Calculated properties

| Compound | Space group | System | Method | Remark | Result |
|---|---|---|---|---|---|
| ZnGa2Se4 | P-42m | Mg on Ga's site | r2SCAN with HSE06 band edges | further charges may be stable | number of unpaired electrons in the 0 charge state 1; number of unpaired electrons in the -1 charge state 0.00 |
| ScSbTe₃ | Pnma, orthorhombic | Te(Sb) center | r2SCAN+rVV10 with HSE06 band edges | - | number of unpaired electrons in the +1 charge state 0.00; number of unpaired electrons in the 0 charge state 1; number of unpaired electrons in the -1 charge state 0.00 |